{"formula": "monoclinic HfO2", "case": "Cu in an interstitial position, charge +2, spin 1/2, about Ci symmetry, nucleus: Hf with 7 O at 2.04 to 2.20 Å, 2.96 Å from the atom with the most spin, mean of 2 alike", "xc": "HSE", "remark": "hardly checked against measurements for such a metal; the isotropic part lacks core polarization", "isotropic ¹⁷⁷Hf hyperfine coupling a [MHz]": -3.71, "axial ¹⁷⁷Hf hyperfine coupling b (A∥ = a + 2b) [MHz]": 0.14}